{"formula": "wurtzite Al0.75Sc0.25N with Lu on 4.17% of the cation sites", "case": "stress-free, one quasi-random Al34Sc12Lu2N48 cell", "xc": "HSE06", "ε11^S (static, ⊥ c)": 9.09, "ε33^S (static)": 12.22}
{"formula": "GaN", "case": "Se at the N position, charge +1, no free-carrier scattering, 1e20 defects/cm³", "xc": "r2SCAN + T-matrix and Boltzmann transport", "remark": "this method missed its lab check on dopants that give free carriers; the defect's scattering is probably a little low", "in-plane (⊥ c) lattice thermal conductivity at 300 K [W/m·K]": 122, "lattice thermal conductivity along the c axis at 300 K [W/m·K]": 123}
{"formula": "pseudomorphically strained Ag thin film on an adsorbate-free TaC(100) substrate", "xc": "rev-vdW-DF2", "remark": "the same calculation in r2SCAN+rVV10 missed its lab check on wetting", "incremental formation energy per atom of layer 1 vs. unstrained bulk metal (negative values indicate wetting) [eV]": 0.39, "energy cost per atom of growing monolayer 2 from strain-free bulk metal [eV]": -0.09, "energy cost per atom of growing monolayer 3 from strain-free bulk metal [eV]": -0.04, "change in surface free energy from the first ML at 0 K, with the metal chemical potential set to the bulk metal [J/m²]": 0.62, "cohesive energy per atom of the first monolayer on the substrate, including film–substrate bonding, vs. free atoms (positive = bound) [eV]": 2.38}
{"formula": "H–Si(111) (one H on each surface Si)", "case": "ordered monolayer of the alkene C12H7F17 (Si-H* + R-CH=CH2 → Si-CH2CH2R*, R = 1H,1H,2H,2H-perfluorodecyl), 2.61 molecules per nm², 1 per cell", "xc": "BEEF-vdW on rev-vdW-DF2 geometries", "remark": "this kind of calculation missed its lab check; such changes were mostly too negative", "WF shift vs. uncoated substrate (flat-band vacuum-level step) [eV]": 0.53}
{"formula": "ligand-exchange pathway from HfF4 + AlH(CH3)2 to HfHF3 + Al(CH3)2F in the gas phase", "xc": "collision-limit rate theory on ωB97M-V//ωB97X-D3(BJ)", "remark": "not checked against measurements; no saddle was found, and the real rate may be far lower; one step's saddle wasn't found in DFT; the pair may be trapped as a complex", "log10 of an upper limit on the reaction probability per collision at 100 °C in the high-pressure limit": -1.6, "log10 of an upper limit on the reaction probability per collision at 200 °C in the high-pressure limit": -1.1, "log10 of an upper limit on the reaction probability per collision at 300 °C in the high-pressure limit": -0.9, "log10 of an upper limit on the reaction probability per collision at 400 °C in the high-pressure limit": -0.7}
{"formula": "Rh", "sg": "Fm-3m", "case": "in biaxial tension in (100), equal strains in the plane, free along its normal", "xc": "PBEsol", "mean in-plane true stress σ∥ (biaxial ε = 0.8%) [GPa]": 3.84, "mean in-plane true stress σ∥ (biaxial ε = 2%) [GPa]": 8.96, "mean in-plane true stress σ∥ (biaxial ε = 4%) [GPa]": 15.9, "mean in-plane true stress σ∥ (biaxial ε = 6%) [GPa]": 21.0}
{"formula": "InGaZnO4 quenched into the amorphous state at 3 K ps⁻¹", "case": "O atom (bonded to 1 In, 2 Ga and 1 Zn; 2.74 Å from the defect) at an O vacancy (charge 0; the missing O was bonded to 1 In, 1 Ga and 2 Zn; nearest metals Ga at 1.6 Å, Zn at 1.9 Å, Zn at 2.5 Å, In at 2.5 Å and Ga at 3.5 Å)", "xc": "HSE06 on r2SCAN geometries", "remark": "such values missed their lab check; a learned potential made the glass", "¹⁷O quadrupole coupling constant (C_Q) [MHz]": -3.83}
{"formula": "gas-phase dissociative ionization e⁻ + SbMe2(NHMe) → SbMe2⁺ + NHMe + 2 e⁻", "xc": "B2GP-PLYP-D3(BJ)//ωB97X-D3(BJ)", "remark": "not checked against measurements", "thermodynamic threshold (T = 0 K) [eV]": 9.96}
{"formula": "the reaction CH2C(CH)CH2* → CH2CCH2* + CH* on Al/Rh-terminated RhAl(110)", "xc": "optB88-vdW//rev-vdW-DF2", "remark": "the same calculation in rev-vdW-DF2 missed its lab check; the saddle has no imaginary mode on a rigid slab", "activation barrier relative to the adsorbed reactant [eV]": 0.87}
{"formula": "CHNCH on Si-terminated tetragonal MoSi2(112)", "xc": "rev-vdW-DF2", "remark": "the surface itself rearranges", "net Bader charge of the adsorbate [e]": -2.03, "ΔΦ (after minus before adsorption) at one adsorbate per 1.24 nm² [eV]": -0.33, "highest harmonic vibrational frequency of the adsorbate [cm^-1]": 3059}
{"formula": "bare Cu(111)", "case": "reaction H2 → H* + H* (dissociative adsorption), 0.88 nm² cell", "xc": "r2SCAN+rVV10", "ZPE correction to the activation barrier, relative to the adsorbed state [eV]": -0.02, "ΔZPE of the transition state relative to the separated reactants [eV]": 0.00, "ΔE_ZPE of adsorption, prior to reaction [eV]": 0.02, "ZPE correction to the reaction energy, separated reactants → product [eV]": 0.05}
{"formula": "a-ZrO2/a-Al2O3 stack", "case": "Zr atom (bonded to 6 O at 2.02 to 2.32 Å; 2.4 Å from the defect's centre; 5.0 Å into the amorphous ZrO2 from the interface) at an O vacancy (charge +1; spin moment 1 μB; 3.1 Å into the amorphous ZrO2 from the interface) in a stack", "xc": "HSE06 ΔSCF", "remark": "atoms' shifts narrowly missed their lab check; one small model of the interface; the mean of any spin-split line; includes a wider rearrangement of the stack; includes a move of the unpaired electrons, which photoemission may not show", "Zr 3d core-electron binding energy shift (ΔCEBE), zeroed at the interior average of the amorphous ZrO2 film without the defect [eV]": -0.38}